Q: What does PBE+D3(BJ) give for Ga2Al2As3Bi in Pm (-0.5% uniaxial strain along [100])?
A: The mean atomic volume is 24.9 Å³/atom.

Q: What does PBEsol give for MgCuO2 in P-6m2 (remark: without LO-TO splitting)?
A: The highest-frequency Γ mode without LO–TO splitting is 535 1/cm.

Q: What does Stillinger-Weber (force field) give for CdZn2S2Se in P3m1 (-1.2% biaxial strain in the (0001) plane)?
A: The mean atomic volume is 21.9 Å³/atom.

Q: What does PBE give for Fe2Si5 in P4/mmm (+1.5% biaxial strain in the (001) plane)?
A: The mean atomic volume is 13.5 Å³/atom.

Q: What does HSE06@PBE give for ordered Hf0.75Zr0.25O2 in P-4m2 (+1% biaxial strain in the (100) plane)?
A: The calculated Eg (direct) is 6.405 eV.

Q: What does HSE06@PBE give for alpha-LiFeO2-type LiInO2 (at 10 GPa)?
A: The calculated Eg (direct) is 4.494 eV.

Task: estimate the MACE-MPA-0 (machine-learned potential) result for Zr2Nb3CN4 in Immm (remark: without LO-TO splitting).
Answer: highest-frequency Γ mode without LO–TO splitting 554 1/cm

Task: estimate the PBEsol result for AgInS2 in Fdd2.
Answer: cell length a 8.206 Å, unit-cell edge length b 8.207 Å, c-axis length 11.33 Å, ρ_calc 4.992 g cm⁻³ and mean NN distance 2.485 Å
Experimentally, AgInS2 (chalcopyrite, I-42d) has a density of 5 g/cm³ (X-ray).

Q: What does PBE give for ordered Zr0.25Ti0.75O2 in Cmmm (-0.8% biaxial strain in the (010) plane)?
A: The reciprocal of the direction-averaged inverse hole effective mass is 2.817 mₑ, the E_strain is 2.872 meV/atom and the average in-plane stress (σxx + σyy)/2 (tensile > 0) is -4.785 GPa.

Q: What does PBE+D3(BJ) give for tetragonal BiOCl in P4/nmm (+4.5% uniaxial strain along [110], other dimensions held)?
A: The E_strain is 16.26 meV/atom and the uniaxial stress (tension positive) is 6.122 GPa.

Task: estimate the SevenNet-l3i5 (machine-learned potential) result for CsCuO in I4/mmm.
Answer: formation energy -0.96 eV per atom

Task: estimate the r2SCAN result for WMoN in P2/m.
Answer: mean atomic volume 12.0 Å³/atom

Task: estimate the LDA result for a sheet of MoSe2.
Answer: IP 5.57 eV

Q: What does PET-OMat-S (machine-learned potential) give for B2 NiAl in Pm-3m (+1.6% biaxial strain in the (111) plane) (remark: without LO-TO splitting)?
A: The highest-frequency Γ mode without LO–TO splitting is 301 1/cm.

Q: What does PBEsol give for PbWO5 in I4mm?
A: The conduction-band effective mass is 0.54 mₑ.

Q: What does MACE-MPA-0 (machine-learned potential) give for TaNbO5 in P2/m (remark: doubtful: it relaxed to a cell whose proportions differ from the given one's by over 8%)?
A: The mean atomic volume is 17.5 Å³/atom.

Task: estimate the PET-MAD-S 1.6 (machine-learned potential) result for SiSn in Pmma (-1.2% biaxial strain in the (100) plane) (remark: without LO-TO splitting).
Answer: highest-frequency Γ mode without LO–TO splitting 427 1/cm

Q: What does PBEsol give for RuCoSi2 in P21 (-3% biaxial strain in the (001) plane)?
A: The highest spin moment of any atom is 0.000 Bohr magnetons, the E_strain is 23.61 meV/atom and the average in-plane stress (σxx + σyy)/2 (tensile > 0) is -11.37 GPa.

Q: What does PET-OMat-S (machine-learned potential) give for InGaAsSb in Pmm2 (on the lattice of InAlAsSb)?
A: The frequency of the lowest Γ-point optical mode (negative values denote imaginary frequencies) is 48.98 1/cm.

Task: estimate the rev-vdW-DF2 result for GaGe2SbS5 in P3m1.
Answer: mean atomic volume 20.7 Å³/atom

Q: What does MACE-MPA-0 (machine-learned potential) give for Cu2SnGeO6 in R3?
A: The elastic stiffness coefficient c11 is 234.4 GPa, the elastic stiffness coefficient c12 is 155.3 GPa, the elastic stiffness coefficient c13 is 93.39 GPa, the elastic stiffness coefficient c33 is 203.0 GPa and the elastic stiffness coefficient c44 is -6.20 GPa.

Q: What does PBE give for MgCo6Ge6 in P6/mmm?
A: The DOS within ~0.4 eV of EF is 0.545 states/eV per atom.

Task: estimate the PW91 result for MgH2TeO5 in C2/c (remark: doubtful: it includes the strain energy of another functional's geometry).
Answer: formation energy -1.37 eV per atom

Task: estimate the HSE06@PBE result for GeSi2N4 in Imma (+0.8% biaxial strain in the (001) plane).
Answer: calculated Eg (direct) 3.130 eV

Task: estimate the GW (G0W0 from PBE) result for SnMoS4 in P-6m2 (+4.5% uniaxial strain along [0001], other dimensions held).
Answer: calculated energy band gap 0.52 eV

Q: What does r2SCAN give for Nb2S5 in Pmmn?
A: The bulk modulus K is 17 GPa.

Q: What does LDA give for InAl4As4Sb in Imm2 (-2.4% uniaxial strain along [100])?
A: The conduction-band effective mass is 0.14 mₑ.

Task: estimate the PBE result for Sr2MnSnO6 in I4/m.
Answer: calculated energy band gap 0.88 eV

Task: estimate the MACE-MPA-0 (machine-learned potential) result for WCrP2Cl2 in P-6m2 (remark: doubtful: it includes the strain energy of another functional's geometry).
Answer: formation energy -0.06 eV per atom

Task: estimate the PBE result for La2Ag4AlGa in R-3m (on the lattice of La2Ag4PbGa).
Answer: DOS within ~0.2 eV of EF 0.422 states/eV per atom

Task: estimate the PET-OMat-S (machine-learned potential) result for MgSnSb2 in Ima2.
Answer: formation energy -0.04 eV per atom

Task: estimate the PET-OMat-S (machine-learned potential) result for NaAu2Ag2P4 in P-3m1.
Answer: elastic stiffness coefficient c11 99.94 GPa, elastic stiffness coefficient c12 72.13 GPa, elastic stiffness coefficient c13 26.68 GPa, elastic stiffness coefficient c33 51.65 GPa and elastic stiffness coefficient c44 -13.73 GPa